Within TPSS, a neutral O interstitial (O_i) in ordered Sn0.25Si0.75O2 in Cmmm, orthorhombic (24-atom cell, from the pure elements) (remark: doubtful: it includes the strain energy of another functional's geometry) is found to have a formation enthalpy of 2.98 eV.
Within PBEsol, Sn3ZnO4 in Pm-3m, cubic is found to have a ρ_calc of 6.875 g/cm3, a ⟨dNN⟩ of 2.447 Å, a lattice parameter a of 4.895 Å and a mean Sn–neighbor distance (6 nearest neighbors) of 2.447 Å.